DFT results

[r2SCAN molecular dynamics] Cl-Si(111) with one Si-Cl bond on each topmost Si atom, recoil ejection of SiCl from the surface, kick 25° from the outward normal at a random open azimuth to the group SiCl as a whole, which has 3 Si-Si bonds to the surface and whose Si lies 2.06 Å below the highest atom, 1.15 nm² cell at 0 K, one trajectory after a recoil of 9.819 eV: maximum slab-atom displacement d_max as the SiCl clears the surface = 0.29 Å
[r2SCAN molecular dynamics] α-cristobalite SiO2(101) with 4.9 OCH3 per nm², recoil ejection of CH3 from the surface, kick along the outward normal to the group CH3 as a whole, which has 1 C-O bond to the surface and whose C lies 1.02 Å below the highest atom, 1.63 nm² cell at 0 K, one trajectory after a recoil of 6.186 eV: maximum slab-atom displacement d_max as the CH3 clears the surface = 0.54 Å
[r2SCAN molecular dynamics] initially bare TiN(100), then modified (added F: 5.6 per nm²), recoil ejection of TiF from the surface, kick along the outward normal to the group TiF as a whole, which has 5 Ti-N bonds to the surface and whose Ti lies 1.79 Å below the highest atom, 0.71 nm² cell at 0 K, one trajectory after a recoil of 8.993 eV: maximum slab-atom displacement d_max as the TiF clears the surface = 0.32 Å